First-principles data

Within r2SCAN + T-matrix, S on Si's site in diamond cubic Si in Fd-3m (charge +2) (remark: not checked against measurements) is found to have a lowest-lying phonon scattering resonance frequency, phase-shift derived, sharp or broad of 7.6 THz. Within transition-state theory on HSE06-D3(BJ)//r2SCAN+rVV10, the etch step (*Ge)(*GeH)2GeF + H2O(g) → (*GeH)2GeF(OH) + *GeH (H2O breaking the Ge-Ge back bond) on Ge(110) with a monolayer of H (one on each outermost Ge atom) (1.36 nm² supercell) (remark: r2SCAN+rVV10 missed its lab check on barriers) is found to have a log10 of the forward rate per vacant site (s⁻¹) from the gas at a reactant partial pressure of 1 Torr and 25 °C of -18.0, a log10 of the forward rate per vacant site (s⁻¹) from the gas at a reactant partial pressure of 1 Torr and 250 °C of -9.3, a log10 of the forward rate per vacant site (s⁻¹) from the gas at a reactant partial pressure of 1 Torr and 600 °C of -4.5, a log₁₀ of the surface reaction rate constant k (s⁻¹) from the adsorbed state at 25 °C of -12.9 and a log₁₀ of the surface reaction rate constant k (s⁻¹) from the adsorbed state at 250 °C of -2.7. interstitial H in amorphous In-Hf oxide (In:Hf = 5:1) (155-atom sample no. 3) was studied in HSE06 (relaxed in HSE06) (remark: a learned potential made the glass; not checked against measurements; the RPA puts such levels lower in energy), where its thermodynamic transition level (+1/-1) below E<sub>C</sub> (most favorable site per charge state, only hydride configurations at q = -1) equals -0.79 eV and its trap depth below E<sub>C</sub> of the (+1/-1) level, with the energetically preferred site taken for each charge equals -0.64 eV. The La-F pair (La<sub>Zr</sub>–F<sub>O</sub>) in zircon-type ZrSiO<sub>4</sub> (charge -1, spin 1/2, about Cs symmetry, nucleus: O with 1 Si at 1.60 Å, 1 Zr at 2.19 Å and 1 La at 2.32 Å, 2.19 Å from the atom with the most spin) was studied in r2SCAN on HSE06 geometries (remark: this charge is never the stable one; in a test radical the isotropic part was over 25% off the all-electron value), where its isotropic part of the ¹⁷O hyperfine tensor equals 1.17 MHz and its ¹⁷O anisotropic HFCC A<sub>aniso</sub> (A∥ = A<sub>iso</sub> + 2A_aniso) equals -0.52 MHz. Within r2SCAN+rVV10, a single Ti adatom at a square-microfacet (A-type) step on the Pt(111) surface (remark: this method missed its lab check on metal adatoms; the slab's magnetism may be an artefact) is found to have a ΔE<sub>ads</sub> at the bottom of the step, from the free atom (negative for exothermic adsorption) of -7.698 eV. Within r²SCAN, W-for-Co substitution at the Σ3 (112)[1-10] STGB of fluorite-structured CoSi<sub>2</sub> (0.96 solute atoms/nm²) (remark: not checked against measurements) is found to have a segregation energy from the same sort of site in bulk CoSi<sub>2</sub> (negative if bound) at the most stable site of -1.22 eV. Within HSE, the Sc-Ge pair (Sc<sub>Al</sub>–Ge<sub>Al</sub>) in wurtzite aluminum nitride in P6<sub>3</sub>mc (charge-state-specific ground-state geometry) (remark: not checked against measurements) is found to have a V<sub>rel</sub> (q = +1, E<sub>F</sub> = VBM) of 7.5 Å3, a defect relaxation volume in charge state +1 at E<sub>F</sub> = E<sub>CBM</sub> of 14.5 Å3, a strain derivative of the defect formation energy, dE_f/dε, for biaxial tension in the (001) plane, q = +1, E<sub>F</sub> at the VBM of -85 meV/%, a rate of change of the formation energy with uniaxial-stress tensile strain along [100], q = +1, Fermi energy at the valence band edge, lowest value over orientations of -39 meV/% and a max. dE_f/dε over orientations (uniaxial stress ∥ [100], tensile ε > 0, q = +1, E<sub>F</sub> = E<sub>VBM</sub>) of -25 meV/%. Within LAK on r2SCAN geometries, an O atom (bonded to 4 In and 1 Zn; 2.33 Å from the defect) at an O vacancy holding one H (charge -1; as H on metal; the missing O was bonded to 3 In; nearest metals In at 1.7 Å, In at 2.3 Å, In at 2.5 Å, In at 3.0 Å and In at 3.0 Å) in amorphous In-Zn oxide (In:Zn = 2:1) (remark: such values missed their lab check; a learned potential made the glass; the structure isn't a minimum in HSE06; it may ionize in a larger cell; metals trap two of the electrons, and in HSE06 such forms are almost never as stable as charge +1) is found to have a C_Q(¹⁷O) of -1.91 MHz. Ge-doped cubic BN (F-43m) with 1.56% of the B sites substituted (1.3×10²¹ cm⁻³) (non-SOC calculation, ordered array of neutral impurities, host at its undoped r2SCAN lattice constants) was studied in r²SCAN (remark: the same calculation in HSE06 missed its lab check), where its height of the Fermi level above the valence band top equals 5.369 eV, its m*<sub>e</sub>,opt equals 0.422 m_0 and its ħω_p equals 2.08 eV. Within harmonic transition-state theory on optB88-vdW//rev-vdW-DF2, the reaction HCOOH* → HCO* + OH* on Ru(0001) precovered with 0.6 cymene per nm² (1.59 nm² cell, cymene: p-cymene) (remark: the same calculation in rev-vdW-DF2 missed its lab check on clean surfaces' barriers; an adsorbed state may be short-lived) is found to have a log₁₀(k_−1/s⁻¹), reverse step, per site with θ = 1 for each reacting adsorbate, T = 300 °C of 5.8. Within GGA-PBEsol, tetragonal P42/nmc HfO<sub>2</sub> with Sr and Nb substituting 6.25% and 12.5% of the cations, respectively (0 GPa, Hf<sub>26</sub>Nb<sub>4</sub>Sr<sub>2</sub>O<sub>64</sub> quasirandom supercell, single configuration) (remark: not checked against measurements; the tetragonal cell is distorted, and is tetragonal only on average) is found to have a shortest edge length of the pseudo-cubic unit cell of 5.067 Å, an intermediate axis length of the pseudocubic unit cell of 5.092 Å and a long-axis lattice parameter of the pseudocubic cell of 5.282 Å. A Ga atom (neighbours O at 1.91, 1.95, 1.97, 1.97, 1.99 and 2.32 Å; nearest metal Ga at 2.80 Å; 2.36 Å from the defect) at interstitial H (charge +1; as a hydroxyl; nearest metals Ga at 2.3 Å, Ga at 2.4 Å, Ga at 2.7 Å, Ga at 2.9 Å and Ga at 3.1 Å) in gallium zinc oxide (amorphous, 5 Ga per 1 Zn) was studied in r²SCAN (remark: not checked against measurements; a learned potential made the glass; without the cell's charged background, about 0.2 eV higher per unit of positive charge; with the core hole its sign may differ), where its ΔE<sub>B</sub>(Ga 1s, initial state) with respect to the pristine-film Ga average equals 0.07 eV and its Ga 1s binding energy shift in the initial-state approximation, relative to the same atom without the defect equals 0.45 eV.